First-principles data

Calculations on substitutional Co on Al sites at the Σ3 (112)[1$\bar{1}$0] STGB in CsCl-structured RuAl (1.15 solute atoms per nm²) with PBEsol (remark: not checked against measurements) yield a segregation energy from the same sort of site in bulk RuAl (negative if bound) (most stable site) of -0.55 eV.